First-principles data

Q: What does r2SCAN give for Re migration by the vacancy mechanism in TiSi (Pnma) (on Ti's site, paired with a vacancy of Ti, axes b < c < a)?
A: The QTAIM charge of Re in the ground-state configuration is -0.48 e, the local magnetic moment on Re in the most stable configuration is 0 μ_B, the relaxation volume Ω_rel of the lowest-energy state is -7.1 Å3, the minimum Re-Si distance in the ground state is 2.49 Å and the minimum Re-Ti distance in the ground state is 3.20 Å.

Task: estimate the r2SCAN result for Re on Al's site in TiAlN2 (I41/amd) (an ordered alloy).
Answer: partial charge on rhenium from Bader analysis 1.24 e, magnetic moment on the Re atom 0 μ_B, trace of the relaxation volume tensor 2.8 Å3 and nearest Re–N separation 2.12 Å

Task: estimate the r2SCAN result for Re interstitial migration in Nb4N3 (I4/mmm, #139).
Answer: Q_B(Re, TS) from Bader charge analysis -0.79 e, μ(Re) at the transition state 0 μ_B, relaxation volume at the saddle point 25.1 Å3, minimum Re-N distance at the transition state 2.29 Å and minimum Re-Nb distance at the transition state 2.33 Å

Q: What does r2SCAN give for Re interstitial in a-W4N (initially placed in the largest voids and relaxed, averaged over sites) (remark: a learned potential made the glass)?
A: The Re Bader charge in the transition state for the lowest-barrier migration hop is -0.20 e, the atomic volume of Re from Bader analysis, saddle point of the easiest hop is 16.9 Å3, the magnetic moment of Re at the saddle point of the lowest-barrier hop is 0 μ_B and the closest-atom distance from Re at the transition state of the lowest-barrier diffusion hop is 2.23 Å.

Q: What does r2SCAN give for Re diffusing by the vacancy mechanism in NbSi2 (P6_222, #180) (on the Nb sublattice, in a pair with one Nb vacancy)?
A: The Q_B(Re, TS) from Bader charge analysis is -1.00 e, the μ(Re) at the transition state is 0 μ_B, the relaxation volume at the saddle point is 0.3 Å3 and the minimum Re-Si distance at the transition state is 2.31 Å.

Task: estimate the r2SCAN result for Re interstitial in a-W36Si14N50 (initially placed in the largest voids and relaxed, averaged over sites) (remark: a learned potential made the glass).
Answer: Re Bader charge in the transition state for the lowest-barrier migration hop 0.64 e, atomic volume of Re from Bader analysis, saddle point of the easiest hop 17.4 Å3, magnetic moment of Re at the saddle point of the lowest-barrier hop 0.1 μ_B and closest-atom distance from Re at the transition state of the lowest-barrier diffusion hop 1.99 Å